According to DFT-PBEsol, wurtzite-structure ZnO with 25% of its cation sites occupied by Cd ((0001) film, in-plane biaxial strain 0%, a single quasi-random Zn36Cd12O48 configuration) (remark: the same calculation in r2SCAN+rVV10 missed its lab check; the gap is narrow, which makes responses unsure) has a high-frequency relative permittivity ε_∞ perpendicular to c of 6.84 and a high-frequency dielectric constant parallel to the c axis of 6.57.
According to r2SCAN+rVV10, (Ca, Si)-codoped w-GaN with Ca on 16.7% and Si on 16.7% of cation sites ((0001) film, in-plane biaxial strain 0%, a single quasi-random Ga32Ca8Si8N48 configuration) (remark: this method missed its lab check) has a high-frequency relative permittivity ε_∞ perpendicular to c of 5.34 and a high-frequency dielectric constant parallel to the c axis of 5.43.